First-principles data

Ag2Zn2O5 (C2, monoclinic) by r²SCAN → formation energy from the elements -0.8 eV per atom
Gd2SnO4 (C2/c, monoclinic) by r2SCAN+rVV10 → volume per atom 16 Å³ per atom
Ti5W3In2 (Pmmm, orthorhombic) by r²SCAN → volume per atom 17 Å³ per atom
PrCu3ScTc3O12 (R-3, rhombohedral) by r2SCAN+U+rVV10, by a search for non-collinear orders (remark: 4f moments left out) → net moment μ_net with unconstrained spin directions 3.45 μB per formula unit
SeO (P21, monoclinic) by r2SCAN+rVV10 → volume per atom 18 Å³ per atom
Ba2GaSe3 (C2) by r²SCAN → formation energy from the elements -1.8 eV per atom
Zn2CoF6 (Pbcn, orthorhombic) by r2SCAN+U+rVV10 (remark: the magnetic order is undecided) → largest site-resolved magnetic moment 2.64 μB, saturation magnetisation μ_0M_s 0.34 T, lowest energy among non-FM spin configurations, referenced to FM 0.0 meV per magnetic atom
FePd2Al3 (P4/mmm, tetragonal) by r²SCAN → incompressibility 156 GPa
NiSn2O5 (Pm, monoclinic) by r2SCAN+U+rVV10 → volume per atom 12 Å³ per atom
Ac2MgIn (Fm-3m, cubic) by r²SCAN → mass per unit volume 7.07 g/cc, E_hull (compound itself excluded from the hull) 32 meV per atom, atomisation energy per atom 3.14 eV per atom, total density of states (TDOS) at E_F 0.88 per eV per atom
YNbCo (Pnma, orthorhombic) by r²SCAN → calculated band gap 0.0 eV
NdFeTe3 (P4/nmm, tetragonal) by HSE06+D3 → formation energy from the elements -1.0 eV per atom
V2NiH6 (I4/mmm) by r²SCAN → formation energy from the elements -0.2 eV per atom
MnTiO3F (Cc, monoclinic) by r2SCAN+U → volume per atom 11 Å³ per atom
CoPt2Te4 (P-3m1, trigonal) by r2SCAN+rVV10 → volume per atom 23 Å³ per atom
SnSe3 (P21/m, monoclinic) by r2SCAN+rVV10 → volume per atom 27 Å³ per atom
AlSb (F-43m, cubic) by G0W0 from r2SCAN (with r2SCAN's spin-orbit coupling added) → calculated G0W0+SOC direct band gap 2.32 eV, calculated direct QP gap minus fundamental QP gap (G_0W_0, SOC included) 0.53 eV
CuSe4S2Br2 (P-1, triclinic) by r2SCAN+rVV10 → total magnetic moment per atom 0.0 μB/atom
LiBiPo2 (R-3m, rhombohedral) by r2SCAN+rVV10 → shear modulus G 19 GPa, Young modulus 47 GPa
Ga2GeO5 (Pnma, orthorhombic) by r²SCAN → mass per unit volume 5.10 g/cc, E_hull (compound itself excluded from the hull) 33 meV per atom, atomisation energy per atom 4.92 eV per atom [experiment: Ga2GeO5 (Pnnm): density = 4.98 g/cm³]
TiMo2Fe (F-43m, cubic) by r²SCAN → volume per atom 15 Å³ per atom
Co3NiSb4 (P-3m1) by r²SCAN → mass per unit volume 8.93 g/cc, E_hull (compound itself excluded from the hull) 53 meV per atom, atomisation energy per atom 3.71 eV per atom, total density of states (TDOS) at E_F 0.51 per eV per atom
MnFe2IrO6 (Ibca, orthorhombic) by r2SCAN+U → total magnetic moment per atom 0.4 μB/atom
SiB3N4 (R-3m, rhombohedral) by r²SCAN → mass per unit volume 2.40 g/cc, E_hull (compound itself excluded from the hull) 150 meV per atom, atomisation energy per atom 6.46 eV per atom
KSr2Ni2O6 (C2/c) by r2SCANh → volume per atom 13 Å³ per atom
InTaN (Cmc21) by r²SCAN → formation energy from the elements -0.8 eV per atom
BiB2Se6 (P2/c) by r2SCAN+rVV10 → formation energy from the elements -0.2 eV per atom
Cu3Ga2P4 (P-4m2), no spin by r2SCAN+rVV10 → mass per unit volume 4.88 g/cc, atomisation energy per atom 3.83 eV per atom, total density of states (TDOS) at E_F 0.295 per eV per atom
Mg3Te2Se (Cc, monoclinic) by HSE → calculated direct gap E_g^dir 3.20 eV
PdTe2O5 (P-421m, tetragonal) by HSE06+D3 → total magnetic moment per atom 0.0 μB/atom
AlNbO3 (R-3, rhombohedral) by r²SCAN → calculated direct gap E_g^dir 0.71 eV
Sr3Nb2As4 (P21/c, monoclinic) by r²SCAN → mass per unit volume 5.12 g/cc, E_hull (compound itself excluded from the hull) 115 meV per atom, atomisation energy per atom 4.29 eV per atom, total density of states (TDOS) at E_F 0.52 per eV per atom